Computed values

With DD-PBE0 on HSE06 geometries, we obtain for Ag on Ge's site in diamond-cubic Ge in Fd-3m (at the measured lattice, charge -2, spin 1/2, about Cs symmetry, nucleus: Ag with 4 Ge at 2.43 to 2.48 Å, part of the defect, 2.48 Å from the atom with the most spin) (remark: transition-metal guests' couplings missed their lab check; probably depends on the cell's size; sensitive to the k-mesh; rough, as it's sensitive to the k-mesh; the orbital term is left out, and may be large) an isotropic hyperfine coupling constant of ¹⁰⁷Ag of 6.68 MHz and a silver-107 anisotropic hyperfine interaction parameter b (with A∥ = a + 2b) of -11.5 MHz.